Calculated properties

Q: What does DFT-LDA give for nickel disulfide (NiS2) (Pnnm, no. 58)?
A: The min. optical phonon freq. at Γ (imag. as negative) is 118.9 cm⁻¹.

Q: What does rVV10 give for MgSbO2F (P21/m) (+2% uniaxial strain along [001])?
A: The min. optical phonon freq. at Γ (imag. as negative) is 87.25 cm⁻¹.

Q: What does GGA-PBEsol give for GaInHf4N2 (P-6m2, no. 187)?
A: The min. optical phonon freq. at Γ (imag. as negative) is 54.65 cm⁻¹, the basal-plane ρ_e-ph at 300 K is 21.59 uOhm cm, the phonon resistivity ρ_ph parallel to c at T = 300 K is 60.41 uOhm cm, the electron-phonon coupling strength λ is 0.322 and the electronic mean free path ℓ at 300 K is 7.826 nm.

Q: What does PET-OMat-S (machine-learned potential) give for HfTe (I41md, no. 109)?
A: The min. optical phonon freq. at Γ (imag. as negative) is 89.39 cm⁻¹.

Task: estimate the GGA-PBEsol result for Ta2CoP (Amm2).
Answer: min. optical phonon freq. at Γ (imag. as negative) 126.2 cm⁻¹

Task: estimate the HSE result for Ru3CoY2P4 (C222, no. 21).
Answer: min. optical phonon freq. at Γ (imag. as negative) 112.9 cm⁻¹

Task: estimate the PET-MAD-S 1.6 (machine-learned potential) result for ZnRb4As2 (R-3m, no. 166).
Answer: min. optical phonon freq. at Γ (imag. as negative) 33.09 cm⁻¹, orientation-averaged phonon thermal conductivity at 300 K 0.823 W m-1 K-1, in-plane (⊥ c) lattice thermal conductivity at 300 K 0.921 W m-1 K-1, κ_L,c(300 K) 0.625 W m-1 K-1 and orientation-averaged phonon thermal conductivity at 300 K for isotopically pure material 0.825 W m-1 K-1

Task: estimate the PET-OMat-S (machine-learned potential) result for CuIr2Pt (P4/mmm, no. 123).
Answer: min. optical phonon freq. at Γ (imag. as negative) 90.40 cm⁻¹

Q: What does EAM (force field) give for CoZr5 (P4/mmm, no. 123) (+1.5% shear strain between [100] and [001])?
A: The min. optical phonon freq. at Γ (imag. as negative) is 76.00 cm⁻¹.

Q: What does r²SCAN give for Al2AuPdTa2 (C2/m, no. 12)?
A: The min. optical phonon freq. at Γ (imag. as negative) is 57.94 cm⁻¹.

Task: estimate the GGA-PBEsol result for Ag2ScSb (P4/mmm, no. 123).
Answer: min. optical phonon freq. at Γ (imag. as negative) 56.12 cm⁻¹, basal-plane ρ_e-ph at 300 K 16.56 uOhm cm, phonon resistivity ρ_ph parallel to c at T = 300 K 39.91 uOhm cm, electron-phonon coupling strength λ 0.286 and electronic mean free path ℓ at 300 K 9.116 nm

Task: estimate the GGA-PBEsol result for Cd4S3Se (I4/mmm, no. 139) (+2% uniaxial strain along [100], other dimensions held).
Answer: min. optical phonon freq. at Γ (imag. as negative) 38.86 cm⁻¹